## the reaction MoOCl2* → MoOCl* + Cl* on Mo(321)
RPBE//rev-vdW-DF2 results
remark: no saddle, as the path falls straight to the products; the top lies below the separated reactants or products
energy of the proposed path's top above the adsorbed reactant: -0.09 eV